Within r2SCAN with half a core hole, an O atom (neighbours Ga at 1.86 Å (which has 4 O), Ga at 1.91 Å (5 O), In at 2.14 Å (6 O); 3.73 Å from the defect) at an O vacancy (charge +2; the missing O was bonded to 1 In and 2 Ga; nearest metals Ga at 2.5 Å, In at 2.7 Å, In at 3.4 Å, Ga at 3.6 Å and Ga at 3.7 Å) in amorphous In-Ga-O with In:Ga = 1:5 (remark: such values missed their lab check; a learned potential made the glass; includes a lasting rearrangement of the glass) is found to have an O K-edge XANES onset shift (same atom, with defect minus without) of -0.77 eV and an E_centroid(with defect) − E_centroid(without defect) for the same atom's O K-edge absorption of -0.01 eV.